DFT results

Formula; Symmetry; Case; Functional; Remark; Result
cubic Ti2C; -; -; r²SCAN; -; electronic DOS in a window of about ±0.4 eV centered on the Fermi energy 0.506 states/eV per atom
beta-Ge3N4; -; (0001) face, d_slab = 7.7 Å; GGA-PBE; -; ionization potential 5.91 eV
MgSiO3; C2/m, #12; Cu(Mg) defect, 1 out of 6; PBEsol+U; -; "net magnetic moment of the simulation cell (spin only) 1 μ_B; largest local spin magnetic moment μ_spin 0.638 μ_B"
Sc2YN3; -; (110)-oriented film, ~9 Å slab cut parallel to {100} of the cubic parent structure, with Al occupying the outermost Y sites; r2SCAN+D3(BJ)-ATM; -; calculated min. direct gap 0.677 eV
Al6As5P; P31m, #157; -; HSE; -; calculated energy band gap 2.47 eV
Pb2SnS3; P21/m; -; GGA-PBE; -; calculated energy band gap 0.23 eV
rock-salt ScN; -; S(N) defect, with 6.25% sulfur; GGA-PBE; -; "cell length a 4.558 angstrom; doped-site bond distance d_avg, averaged over the 6 nearest neighbours 2.426 angstrom; change in cell volume per atom 3.142 %"
ordered SnS0.5Se0.5; P21/m, #11; 2D sheet, 2-layer stack; HSE03; -; ionization potential 4.60 eV
ordered Sn0.75Si0.25C; P-43m, #215; -; GGA-PBE; -; "hole conductivity effective mass (directional harmonic mean) 0.513 m0; Hill shear modulus 99.58 GPa; polycrystalline Young's modulus (Hill) 242.4 GPa; second-order elastic constant C11 232.5 GPa; second-order elastic constant C12 97.98 GPa; second-order elastic constant C44 129.6 GPa"
2H-PbI2; -; V(I)^0 defect, in-plane strain: -3% biaxial, plane: (0001), cell size: 27 atoms, μ_Pb at the Pb-rich limit; LDA; doubtful: it includes the strain energy of another functional's geometry; formation energy E_f 1.31 eV
In3GaAl2N6; P3m1; neutral N vacancy (site 2 of 6), 36-atom cell, from the pure elements; GGA-PBEsol; -; formation energy E_f 3.76 eV
GeSSe; P2/m, #10; 2D sheet, 1-layer slab; GGA-PBEsol; -; vacuum work function 5.74 eV